{"compound": "amorphous In-Ga-Zn-O (In:Ga:Zn = 3:1:1)", "system": "In atom (bonded to 6 O at 2.08 to 2.39 Å), defect-free, quenched sample 8", "method": "HSE06 on r2SCAN geometries", "remark": "such values missed their lab check, which had only other elements; a learned potential made the glass", "nuclear quadrupole interaction constant C_Q(¹¹⁵In) [MHz]": -236}
{"compound": "W solute at the Ir(111)∥BLG coincidence-lattice interface", "system": "one solute atom per 0.83 nm², matched at 13:16 surface cells, rotated by 13.9°, graphene strained by -0.5% and -0.5%", "method": "r2SCAN+rVV10", "remark": "not checked against measurements; an idealized interface, with no sites tried inside the graphene", "surface segregation energy E_seg^surf relative to substitution in bulk Ir, solute on the Ir fracture surface (negative if bound) [eV]": -0.40}
{"compound": "gas-phase reaction Sc(NH₂)₂Cl + NH₃ → Sc(NH₂)₃ + HCl", "method": "CCSD(T)//ωB97X-D3(BJ)", "remark": "the same calculation in ωB97M-V missed its lab check on transition metals' reaction enthalpies", "H(products) − H(reactants) at 298 K [kJ/mol]": 120.1}
{"compound": "NH₃-assisted hydrolysis of the Si–H bond in Si(OH)₃-H in aqueous solution", "system": "3 further explicit waters, etchant at 1 mol/L, associative path", "method": "PBE0-D3(BJ)/SMD//B3LYP-D4", "remark": "this method missed its lab check", "relative Gibbs energy of the pre-reactive complex (25 °C, separated reactants as zero) [kJ/mol]": 11.9, "first transition-state free energy with respect to infinitely separated reactants (silicon–oxygen bond formation and hydrogen transfer, 25 °C) [kJ/mol]": 51.4, "free energy of intermediate 1 (adduct) at 25 °C with respect to the separated reactants [kJ/mol]": 41.2, "ΔG of TS2 vs. separated reactants (Si–H cleavage, 25 °C) [kJ/mol]": 69.7, "ΔG(separated reactants → Int2) at 25 °C, with the bond cleaved and a new substituent on the central atom [kJ/mol]": 35.7, "ΔG‡ for H transfer via TS3 measured from the separated reactants at 25 °C [kJ/mol]": 37.2}